DFT results

[HSE06 hybrid DFT] cubic Au2La4O in Fd-3m, No. 227: theoretical band gap = 0.00 eV